Simulation summary

| Formula | Case | Functional | Remark | Result |
|---|---|---|---|---|
| fluorine-doped silicate glass (SiOF) with 7 at% F (Si36F8O68 supercell) | one Ne atom, at one supercell's bottleneck, ringed by 8 Si and 8 O atoms and centred 2.38 Å from the nearest atom of the empty host, with a closest Ne–O contact of 2.58 Å | rev-vdW-DF2 on r2SCAN+rVV10 geometries | not checked against measurements; the glass is a bond-switching model | permeation barrier (highest point on the lowest-barrier path through the glass, relative to the free gas) 0.15 eV; energy barrier for diffusion along the easiest path through the glass (highest point minus lowest-energy site) 0.24 eV |
| Si3N4 glass | one Ar atom, diffusion bottleneck in a single cell, its center 1.92 Å from the closest atom of the guest-free glass, closest contact d(Ar–N) = 2.36 Å | r2SCAN+rVV10 | not checked against measurements; a learned potential made the glass; bonds of the glass change; the gas only turns or shifts at the saddle; counted from a lower form of the glass; a lower path may be missing | permeation barrier (highest point on the lowest-barrier path through the glass, relative to the free gas) 8.32 eV; energy barrier for diffusion along the easiest path through the glass (highest point minus lowest-energy site) 6.90 eV; permeation-barrier zero-point correction ΔE_ZPE 0.04 eV |
| organosilicate glass (SiCOH) with one methyl group to three Si (modelled as Si30C10O55H30) | one He atom, at one cell's bottleneck, centred 2.08 Å from the nearest atom of the undisturbed glass, closest contact He to H 2.19 Å | PBE0-D3(BJ) on r2SCAN+rVV10 geometries | not checked against measurements; the glass is a bond-switching model | permeation barrier (highest point on the lowest-barrier path through the glass, relative to the free gas) 0.01 eV; energy barrier for diffusion along the easiest path through the glass (highest point minus lowest-energy site) 0.06 eV |
| Si4O5N2 glass | one HF molecule, one simulation cell's bottleneck, Si6N3O3 ring, centered 2.16 Å from the closest atom of the pristine glass, closest contact H···N = 1.48 Å | PBE0-D3(BJ) on r2SCAN+rVV10 geometries | not checked against measurements; a learned potential made the glass; for the intact gas, which may also react with the glass | permeation barrier (highest point on the lowest-barrier path through the glass, relative to the free gas) 0.71 eV; energy barrier for diffusion along the easiest path through the glass (highest point minus lowest-energy site) 1.28 eV |
| H-free amorphous silicon oxycarbide with 9 at.% C (Si42C10O64 model) | one triplet O2 molecule, bottleneck of one supercell, Si12C1O11 ring, centered 2.94 Å from the nearest atom of the pristine host, shortest guest–host distance 2.63 Å for O···O | r2SCAN on r2SCAN+rVV10 geometries | not checked against measurements; the glass is a bond-switching model; the search can miss sites where the gas takes an electron or reacts; the barrier is only a lower bound for its path | permeation barrier (highest point on the lowest-barrier path through the glass, relative to the free gas) 0.21 eV; energy barrier for diffusion along the easiest path through the glass (highest point minus lowest-energy site) 0.30 eV |
| SiO2 (amorphous, ordinary density, from bond switching) | one Kr atom, at one supercell's bottleneck, ringed by 10 Si and 10 O atoms and centred 2.59 Å from the nearest atom of the empty host, with a closest Kr–O contact of 2.85 Å | r2SCAN+rVV10 | this method missed its lab check on average over such films; the glass is a bond-switching model | permeation barrier (highest point on the lowest-barrier path through the glass, relative to the free gas) 0.67 eV; energy barrier for diffusion along the easiest path through the glass (highest point minus lowest-energy site) 0.96 eV; permeation-barrier zero-point correction ΔE_ZPE 0.02 eV |
| organosilica glass (SiCOH) with equimolar CH3 and Si (model composition Si22C22O33H66) | one CH4 molecule, at the bottleneck of one simulation cell, centered 1.76 Å from the nearest atom of the unperturbed glass, shortest guest–host contact H···H 2.08 Å | PBE0-D3(BJ) on r2SCAN+rVV10 geometries | not checked against measurements; the glass is a bond-switching model; the gas only turns or shifts at the saddle; a lower path may be missing; the top is approximate, as no saddle converged | permeation barrier (highest point on the lowest-barrier path through the glass, relative to the free gas) 0.55 eV; energy barrier for diffusion along the easiest path through the glass (highest point minus lowest-energy site) 0.78 eV |
| amorphous organosilicate dielectric (SiCOH) with a CH2 bridge fraction of 0.25 (model composition Si32C16O48H32) | one Xe atom, bottleneck ring of one model cell (11 Si, 3 C, 8 O), center-to-nearest-atom distance 1.23 Å in the undisturbed glass, minimum contact distance 2.44 Å (Xe···H) | PBE0-D3(BJ) on r2SCAN+rVV10 geometries | not checked against measurements; the glass is a bond-switching model | permeation barrier (highest point on the lowest-barrier path through the glass, relative to the free gas) 2.32 eV; energy barrier for diffusion along the easiest path through the glass (highest point minus lowest-energy site) 2.76 eV |
| Al2O3 glass | one Ar atom, bottleneck of one cell, ring atoms: 6 Al and 6 O, center to nearest atom of unperturbed glass: 0.88 Å, shortest contact: 2.22 Å for Ar–Al | r2SCAN+rVV10 | not checked against measurements; a learned potential made the glass; bonds of the glass change; a lower path may be missing | permeation barrier (highest point on the lowest-barrier path through the glass, relative to the free gas) 5.41 eV; energy barrier for diffusion along the easiest path through the glass (highest point minus lowest-energy site) 4.73 eV; permeation-barrier zero-point correction ΔE_ZPE 0.04 eV |
| hydrogenated amorphous silicon carbide (SiC:H) with 42% H (modelled as Si40C44H60) | one HCl molecule, at one cell's bottleneck, centred 1.48 Å from the nearest atom of the undisturbed glass, closest contact H to H 0.96 Å | r2SCAN on r2SCAN+rVV10 geometries | not checked against measurements; the glass is a bond-switching model; for the intact gas, which may also react with the glass; the gas reacts beyond the saddle | permeation barrier (highest point on the lowest-barrier path through the glass, relative to the free gas) 2.71 eV; energy barrier for diffusion along the easiest path through the glass (highest point minus lowest-energy site) 2.16 eV |
| porous organosilicate glass (SiCOH) with two methyl groups to three Si (modelled as Si27C18O45H54) | one Cl2 molecule, at one cell's bottleneck, centred 2.44 Å from the nearest atom of the undisturbed glass, closest contact Cl to H 2.81 Å | r2SCAN on r2SCAN+rVV10 geometries | not checked against measurements; the glass is a bond-switching model; for the intact gas, which may also react with the glass | permeation barrier (highest point on the lowest-barrier path through the glass, relative to the free gas) 0.03 eV; energy barrier for diffusion along the easiest path through the glass (highest point minus lowest-energy site) 0.24 eV |
| amorphous HfSiO4 | one H2 molecule, at one cell's bottleneck, in a ring of 3 Hf, 4 Si and 7 O atoms, centred 1.95 Å from the nearest atom of the undisturbed glass, closest contact H to O 2.09 Å | PBE0-D3(BJ) on r2SCAN+rVV10 geometries | not checked against measurements; a learned potential made the glass | permeation barrier (highest point on the lowest-barrier path through the glass, relative to the free gas) 0.67 eV; energy barrier for diffusion along the easiest path through the glass (highest point minus lowest-energy site) 0.97 eV |
| Si32P4O74 supercell representing PSG with Si/P = 8 | one N2 molecule, passing through a ring of 11 Si, 1 P and 12 O at one periodic cell's bottleneck, centred 2.09 Å from the nearest atom of the undisturbed structure, closest contact 2.52 Å between N of the gas and O of the glass | r2SCAN+rVV10 | not checked against measurements; the glass is a bond-switching model | permeation barrier (highest point on the lowest-barrier path through the glass, relative to the free gas) 0.80 eV; energy barrier for diffusion along the easiest path through the glass (highest point minus lowest-energy site) 1.09 eV; permeation-barrier zero-point correction ΔE_ZPE 0.05 eV |
| borophosphosilicate glass with three B and two P to 14 Si (modelled as Si28B6P4O75) | one Ne atom, at one cell's bottleneck, in a ring of 4 Si, 1 B, 2 P and 7 O atoms, centred 2.02 Å from the nearest atom of the undisturbed glass, closest contact Ne to O 2.41 Å | rev-vdW-DF2 on r2SCAN+rVV10 geometries | not checked against measurements; the glass is a bond-switching model; the top is approximate, as no saddle converged | permeation barrier (highest point on the lowest-barrier path through the glass, relative to the free gas) 0.64 eV; energy barrier for diffusion along the easiest path through the glass (highest point minus lowest-energy site) 0.74 eV |
| amorphous AlN | one Ar atom, at one cell's bottleneck, centred 1.41 Å from the nearest atom of the undisturbed glass, closest contact Ar to Al 2.11 Å | PBE0-D3(BJ) on r2SCAN+rVV10 geometries | not checked against measurements; a learned potential made the glass; bonds of the glass change; one of the path's saddles is unconfirmed, so the barrier may be too low; a lower path may be missing | permeation barrier (highest point on the lowest-barrier path through the glass, relative to the free gas) 6.36 eV; energy barrier for diffusion along the easiest path through the glass (highest point minus lowest-energy site) 4.87 eV |
| a-Si:H supercell of composition H12Si108 (hydrogen atomic fraction 10%) | one N2 molecule, bottleneck of one simulation box, all-Si ring of size 11, nearest atom of the unperturbed glass 1.91 Å from the center, minimum guest–host separation r(N···H) = 2.22 Å | r2SCAN on r2SCAN+rVV10 geometries | not checked against measurements; a learned potential made the glass; bonds of the glass change; for the intact gas, which may also react with the glass; the gas is partly an ion, which semilocal DFT favours | permeation barrier (highest point on the lowest-barrier path through the glass, relative to the free gas) 4.04 eV; energy barrier for diffusion along the easiest path through the glass (highest point minus lowest-energy site) 4.05 eV |
| Al3O3N glass | one H2 molecule | PBE0-D3(BJ) on r2SCAN+rVV10 geometries | not checked against measurements; a learned potential made the glass; for the intact gas, which may also react with the glass | median Ea for permeation (highest transition state on the easiest route through the glass vs. the free gas, n = 5 cells) 2.04 eV; 5-cell median of the bottleneck energy on the easiest diffusion path through the glass, relative to the most stable site 1.83 eV |
| Si46N32C26H28 model of a-SiCN:H at 21 at% H | one Xe atom, bottleneck ring of one model cell (10 Si, 5 C, 5 N), center-to-nearest-atom distance 1.66 Å in the undisturbed glass, minimum contact distance 2.37 Å (Xe···H) | rev-vdW-DF2 on r2SCAN+rVV10 geometries | not checked against measurements; the glass is a bond-switching model; counted from a lower form of the glass | permeation barrier (highest point on the lowest-barrier path through the glass, relative to the free gas) 3.90 eV; energy barrier for diffusion along the easiest path through the glass (highest point minus lowest-energy site) 4.23 eV |
| amorphous ZrSiO4 | one He atom, at one cell's bottleneck, in a ring of 5 Zr, 4 Si and 9 O atoms, centred 2.05 Å from the nearest atom of the undisturbed glass, closest contact He to O 2.22 Å | PBE0-D3(BJ) on r2SCAN+rVV10 geometries | the same calculation in r2SCAN+rVV10 missed its lab check on average over such films; a learned potential made the glass | permeation barrier (highest point on the lowest-barrier path through the glass, relative to the free gas) 0.45 eV; energy barrier for diffusion along the easiest path through the glass (highest point minus lowest-energy site) 0.42 eV |
| hydrogenated silicon nitride glass (SiN:H, H atomic fraction 20%) represented by Si44N62H26 | one CO molecule, in one cell's bottleneck window, ringed by 9 silicon and 9 nitrogen atoms, centered 1.87 Å from the nearest atom of the unperturbed matrix, closest approach 1.84 Å between carbon and hydrogen | r2SCAN+rVV10 | not checked against measurements; the glass is a bond-switching model; for the intact gas, which may also react with the glass | permeation barrier (highest point on the lowest-barrier path through the glass, relative to the free gas) 0.97 eV; energy barrier for diffusion along the easiest path through the glass (highest point minus lowest-energy site) 1.42 eV; permeation-barrier zero-point correction ΔE_ZPE 0.06 eV |
| amorphous TiO2 | one He atom, at one cell's bottleneck, in a ring of 4 Ti and 4 O atoms, centred 1.87 Å from the nearest atom of the undisturbed glass, closest contact He to O 2.00 Å | PBE0-D3(BJ) on r2SCAN+rVV10 geometries | not checked against measurements; a learned potential made the glass | permeation barrier (highest point on the lowest-barrier path through the glass, relative to the free gas) 1.30 eV; energy barrier for diffusion along the easiest path through the glass (highest point minus lowest-energy site) 1.16 eV |
| Ta2O5 glass | one H2O molecule, at one supercell's bottleneck, ringed by 7 Ta and 7 O atoms and centred 1.98 Å from the nearest atom of the empty host, with a closest H–O contact of 1.80 Å | r2SCAN on r2SCAN+rVV10 geometries | not checked against measurements; a learned potential made the glass; bonds of the glass change; for the intact gas, which may also react with the glass; one of the path's saddles is unconfirmed, so the barrier may be too low; a lower path may be missing | permeation barrier (highest point on the lowest-barrier path through the glass, relative to the free gas) 1.20 eV; energy barrier for diffusion along the easiest path through the glass (highest point minus lowest-energy site) 2.02 eV |
| hydrogenated amorphous carbon (a-C:H) with 36% H (modelled as C96H54) | one CH4 molecule | rev-vdW-DF2 on r2SCAN+rVV10 geometries | not checked against measurements; the glass is a bond-switching model; in some cells a lower path may be missing | median Ea for permeation (highest transition state on the easiest route through the glass vs. the free gas, n = 5 cells) 2.46 eV; 5-cell median of the bottleneck energy on the easiest diffusion path through the glass, relative to the most stable site 2.63 eV |
| amorphous Nb2O5 | one H2 molecule, at one cell's bottleneck, in a ring of 5 Nb and 5 O atoms, centred 2.12 Å from the nearest atom of the undisturbed glass, closest contact H to O 2.22 Å | rev-vdW-DF2 on r2SCAN+rVV10 geometries | not checked against measurements; a learned potential made the glass | permeation barrier (highest point on the lowest-barrier path through the glass, relative to the free gas) 0.57 eV; energy barrier for diffusion along the easiest path through the glass (highest point minus lowest-energy site) 0.68 eV |